Calculated properties

Q: What does HSE12 give for a (11-20) slab of rhombohedral KLiTlSb in R3m (9.4 Å thick film)?
A: The calculated band gap is 1.02 eV.

Task: estimate the HSE06 hybrid DFT result for a (100) slab of tetragonal SrYSe2F in P4/nmm (8.1 Å thick film).
Answer: calculated band gap 1.61 eV

Task: estimate the HSE06 hybrid DFT result for a (001) slab of tetragonal Pt8Ni in I4/mmm (3.9 Å thick film).
Answer: calculated band gap 0.00 eV

Q: What does HSEsol give for the (100) surface of TaRh2Al in I4/mmm (10.1 Å film)?
A: The calculated band gap is 0.00 eV.

Q: What does HISS give for the (110) surface of CsClF in I4/mmm (9.0 Å film)?
A: The calculated band gap is 5.85 eV.

Q: What does HISS+SOC give for BaRh2B2 in I4/mmm?
A: The calculated band gap is 0.00 eV.

Q: What does HSE06 hybrid DFT give for a slab cut parallel to the (110) plane of NbRh2Al (thickness ≈ 8 Å, Cd substituted for the outermost Al)?
A: The calculated band gap is 0.00 eV.

Task: estimate the r2SCAN meta-GGA result for hexagonal VMoN2 in P-6m2.
Answer: calculated band gap 0.00 eV

Q: What does r2SCAN meta-GGA give for a slab cut parallel to the (100) plane of Hf5C4N (~11 Å thick ({310} of the parent cubic lattice), outermost C replaced by O)?
A: The calculated band gap is 0.00 eV.

Q: What does SOGGA give for a (10-10) slab of rhombohedral PdNi3 in R-3m (5.2 Å thick film)?
A: The calculated band gap is 0.00 eV.

Task: estimate the HSE06 hybrid DFT result for a (100) slab of tetragonal TiPt8 in I4/mmm (16.6 Å thick film).
Answer: calculated band gap 0.00 eV

Q: What does DFT-LDA give for a (001) slab of tetragonal La2BiTe in I41/amd (9.7 Å thick film)?
A: The calculated band gap is 0.00 eV.

Task: estimate the HSE06 hybrid DFT result for a (110) slab of tetragonal Ti5In4 in I4/mmm (21.4 Å thick film).
Answer: calculated band gap 0.00 eV

Q: What does r2SCAN meta-GGA give for a (010) slab of orthorhombic MoPd2Ge3 in Pmc21 (9.3 Å thick film)?
A: The calculated band gap is 0.00 eV.

Task: estimate the GGA-PBEsol result for tetragonal Ni2Cu in I41/amd.
Answer: calculated band gap 0.00 eV

Task: estimate the HSE06 hybrid DFT result for a (100) slab of tetragonal Sr4Sb2O in I4mm (9.9 Å thick film).
Answer: calculated band gap 0.77 eV